| Formula | Symmetry | System | Theory | Remark | Result | experimental value |
|---|---|---|---|---|---|---|
| tetragonal O₆TeW | P4mm, no. 99 | - | MACE-MPA-0 (machine-learned potential) | - | single-crystal elastic constant C44 65.68 GPa; Poisson's ratio ν_H in the Hill approximation 0.235; longitudinal wave velocity of the polycrystalline aggregate 7.347 km/s; polycrystalline shear wave velocity 4.322 km/s; θ_D from the mean sound velocity 590.1 K | - |
| fcc La | Fm3̄m, no. 225 | - | GGA-PBEsol | - | electronic density of states near the Fermi level (within about 0.2 eV) 1.805 states/eV per atom; average electron speed at the Fermi level 4.607 10⁵ m/s; Voigt–Reuss–Hill shear modulus 18.60 GPa; polycrystalline Young's modulus (Hill) 45.59 GPa; single-crystal elastic constant C11 44.35 GPa; single-crystal elastic constant C12 19.34 GPa | C11 = 34.5 GPa (fcc, single crystal, 298 K, metastable fcc phase), C12 = 20.4 GPa (fcc, single crystal, 298 K, metastable fcc phase); La (P63/mmc): shear modulus = 14.71 GPa; La (dhcp, P63/mmc): Young's modulus = 38 GPa |
| alpha-BiB3O6 | C2 | -0.8% uniaxial strain along [001] | GGA-PBEsol | - | mean transverse normal strain -0.045 % | - |
| HfCr2 | P63/mmc | - | PET-OMat-S (machine-learned potential) | - | volume per atom 14.8 Å³ per atom | - |
| cubic CrHg₆ | Fm3̄m, no. 225 | - | GGA-PBEsol | - | volume per atom 22.6 Å³ per atom | - |
| tetragonal ordered AlAs₀.₅Sb₀.₅ | P4/mmm, no. 123 | under 1 GPa | GGA-PBEsol | - | electronic density of states near the Fermi level (within about 0.2 eV) 0.511 states/eV per atom | - |
| tetragonal N₅Ta₃Zr₂ | I4/mmm, no. 139 | - | GGA-PBEsol | - | electronic density of states near the Fermi level (within about 0.2 eV) 0.357 states/eV per atom | - |
| CeScSi-type GdGeTi | - | - | GGA-PBEsol | - | electronic density of states near the Fermi level (within about 0.2 eV) 0.880 states/eV per atom; spin polarization around the Fermi energy -8.27 %; maximum spin magnetic moment on a single atom 7.025 μ_B | - |
| BC8 C | - | - | DFT-LDA | - | lowest optical phonon frequency at Γ (imaginary shown as negative) 775.6 1/cm | - |
| ε-NTi₂ | - | uniaxial [100] strain of +1.5% | GFN1-xTB (tight binding) | - | elastic strain energy -81.56 meV per atom; tension-positive uniaxial stress -8.405 GPa | - |
| tetragonal Hf₂O₆PbSr | P4/mmm, no. 123 | - | AM05 | - | volume per atom 13.8 Å³ per atom | - |
| rhombohedral ordered AgTa₀.₅Nb₀.₅O₃ | R3, no. 146 | -2% equibiaxial strain in (0001) | GGA-PBEsol | - | volume per atom 11.8 Å³ per atom | - |
| L12 Ir₃Nb | - | - | GGA-PBE | - | electronic density of states near the Fermi level (within about 0.2 eV) 0.405 states/eV per atom; average electron speed at the Fermi level 6.035 10⁵ m/s | - |
| trigonal As₂Ga₃Sb | P3m1, no. 156 | - | GGA-PBE | - | volume per atom 25.9 Å³ per atom | - |
| tetragonal ClLaO | P4/nmm, no. 129 | in the unit cell of YOCl | PET-OMat-S+D3(BJ) (machine-learned potential) | without LO-TO splitting | highest-frequency Γ mode without LO–TO splitting 521 1/cm | - |
| orthorhombic ordered K₀.₅Li₀.₅TaO₃ | Cmmm, no. 65 | - | r2SCAN meta-GGA | - | formation enthalpy -2.88 eV per atom | - |
| tetragonal BiCaFMg | P4/nmm, no. 129 | - | GGA-PBEsol | - | single-crystal elastic constant C13 31.12 GPa; single-crystal elastic constant C33 66.45 GPa; single-crystal elastic constant C44 21.26 GPa; Poisson's ratio ν_H in the Hill approximation 0.289; longitudinal wave velocity of the polycrystalline aggregate 3.690 km/s; polycrystalline shear wave velocity 2.009 km/s | - |
| monoclinic IrPtSi₂ | P2₁/m, no. 11 | +2% equibiaxial strain in (010) | GGA-PBE | - | maximum first-shell Ir–neighbour separation r_max 3.064 Å; lattice strain Δd/d_0 of the (010) planes -1.892 % | - |
| rhombohedral ordered In₀.₅Ga₀.₅Sb₀.₅As₀.₅ | R3m, no. 160 | - | GGA-PBEsol | - | formation enthalpy -0.08 eV per atom | - |
| vacancy-ordered double perovskite Br₆Rb₂Sn | Fm3̄m, no. 225 | - | GGA-PBE | - | calculated minimum direct band gap 1.040 eV | - |
| Cs2Se | P21/c | - | PBE+D3(BJ) | - | calculated minimum direct band gap 1.981 eV | - |
| trigonal AsBInP | P3m1, no. 156 | - | PET-MAD-S 1.6 (machine-learned potential) | - | formation enthalpy 0.03 eV per atom | - |
| orthorhombic HfS₄Sn | Pmmn, no. 59 | - | GGA-PBEsol | - | calculated minimum direct band gap 0.814 eV | - |
| monoclinic ordered Mg₀.₅Hg₀.₅Te₅ | C2/m, no. 12 | - | MACE-MPA-0 (machine-learned potential) | doubtful: it includes the strain energy of another functional's geometry | formation enthalpy -0.05 eV per atom | - |
| rhombohedral ordered CdSe₀.₇₅Te₀.₂₅ | R3̄m, no. 166 | - | GGA-PBEsol | - | density 7.188 g cm⁻³; average distance from each atom to its closest neighbor 2.836 Å; unit-cell parameter a 4.028 Å; unit-cell parameter c 40.15 Å; Cd-site bond length averaged over the 6 nearest neighbours 2.867 Å | - |
| HfTiO4 | I-4m2 | -2.4% biaxial strain in the (001) plane | GW (G₀W₀@PBE) | - | calculated band-gap energy 4.25 eV | HfTiO4 (orthorhombic, Pbcn): optical gap = 3.42 eV (nanostructure, nanocrystalline sputtered film, allowed indirect transition, optical transmission) |
| SnS2 | I-42d | - | r2SCAN+rVV10 | - | total energy with respect to the P63mc structure 112.4 meV per atom | - |
| PbGe | P63mc | - | SevenNet-l3i5 (machine-learned potential) | - | bulk modulus 33 GPa | - |
| ZrPtS4 | P2/m | -4.5% biaxial strain in the (100) plane | PBE+D3(BJ) | - | unit-cell parameter a 5.830 Å; cell length b 3.449 Å; unit-cell parameter c 5.569 Å; density 6.159 g cm⁻³; average distance from each atom to its closest neighbor 2.436 Å; shortest Pt–neighbor distance in the first coordination shell 2.405 Å | - |
| tetragonal InN₃ScY | I4mm, no. 107 | - | GGA-PBEsol | - | lowest optical phonon frequency at Γ (imaginary shown as negative) 79.88 1/cm | - |
| Hf2TiO6 | P-3m1 | at 5 GPa | PBE0 | - | calculated minimum direct band gap 4.454 eV | - |
| BaSrTi2O6 | Amm2 | +1.5% uniaxial strain along [001] | DFT-LDA | doubtful | harmonic mean of the directional hole effective masses 1.254 mₑ | - |